Calculated properties

When a wurtzite-phase Al$_{0.75}$Sc$_{0.25}$N(0001) layer between two chromium (111) contacts held at the same potential (8 cation layers thick, ordered alloy with zigzag minority-cation chains, bcc Cr strained to match the film, abrupt interfaces, single domain) is calculated with PBEsol with a finer k-mesh on r²SCAN+rVV10 geometries (remark: the same calculation in HSE06 missed its lab check; the electrode is strained by up to 7.1%; an electrode reconstructed; sensitive to spin), the φ$_{Bn}$ at the interface where P points from the electrode into the film is 1.37 eV, the electron Schottky barrier height with polarization pointing toward the interface is 1.43 eV, the p-type SBH (polarization away from the interface) is 2.12 eV and the hole injection barrier at the electrode to which the polarization points is 2.07 eV.

We ran PBEsol on r²SCAN+rVV10 geometries on a shorted BaTiO$_{3}$-based FeCAP (P4mm phase, (001) orientation) with Pt(001) electrodes (9 cation planes thick, ending in TiO2, fcc Pt strained to fit the film, abrupt single-domain model, polarity named as it started) (remark: the same calculation in HSE06 missed its lab check; the film is so thin that its interfaces distort its middle; the film lost most of its polarization as it relaxed; carriers spilled into the film in r2SCAN+rVV10, so barriers and fields reflect a pinned band edge, not the interface) and found that its φ$_{Bn}$ at the interface where P points from the electrode into the film is -0.06 eV, its electron Schottky barrier height with polarization pointing toward the interface is -0.11 eV, its p-type SBH (polarization away from the interface) is 1.83 eV and its hole injection barrier at the electrode to which the polarization points is 1.89 eV.